First-principles data

Formula & Space group & System & Theory & Remark & Equilibrium activation energy of diffusion by Ti vacancies, from its most stable site (Ti-rich) [eV] & Equilibrium activation energy of diffusion by Si vacancies, from its most stable site (Ti-rich) [eV] & Equilibrium activation energy of diffusion by Ti vacancies, from its most stable site (Si-rich) [eV] & Equilibrium activation energy of diffusion by Si vacancies, from its most stable site (Si-rich) [eV] \\
\hline
orthorhombic TiSi & Pnma, #62 & Au solute, chemical-potential range limited by precipitation of the pure elements or by vacancies forming spontaneously, without other compounds as competing phases & RPBE on r2SCAN geometries & the same calculation in r2SCAN missed its lab check & 8.87 & 3.84 & 4.43 & 5.32 \\